DFT results

At the HSE level, MnAuNiAl (Pmmm) (remark: not the ground state; doubtful: it relaxed to a cell whose proportions differ from the given one's by over 8%) shows a V/N of 14.6 Å^3/atom.